First-principles data

- Ga₃InSb₂As₂ (space group P3m1): PBEsol+D3 lowest optical phonon at the zone centre (negative if imaginary) 26.69 cm⁻¹
- Bi₂RuLiO₆ (space group R3): SevenNet-l3i5 (machine-learned potential) (remark: not the ground state) lowest optical phonon at the zone centre (negative if imaginary) 77.06 cm⁻¹
- ScRbO₂ (space group R3̄m): DFT-PBEsol lowest optical phonon at the zone centre (negative if imaginary) 92.60 cm⁻¹, mean electronic relative permittivity 4.109, long-wavelength refractive index (mean over directions) 2.027, birefringence (extraordinary less ordinary index) -0.139
- AlHg₂AuSe₄ (space group I4̄2m): PET-OMat-S (machine-learned potential) lowest optical phonon at the zone centre (negative if imaginary) 14.14 cm⁻¹
- CoRhCaP₂ (space group I4̄m2): DFT-PBEsol lowest optical phonon at the zone centre (negative if imaginary) 139.3 cm⁻¹
- KNp2S6 (space group Immm): SevenNet-l3i5 (machine-learned potential) lowest optical phonon at the zone centre (negative if imaginary) 49.34 cm⁻¹
- In2AlP3 (space group Imm2), on the lattice of In2AlAs3: DFT-r2SCAN lowest optical phonon at the zone centre (negative if imaginary) 75.75 cm⁻¹
- AlTlIr₄Mn₂ (space group P4/mmm): DFT-r2SCAN (remark: not the ground state) lowest optical phonon at the zone centre (negative if imaginary) 89.76 cm⁻¹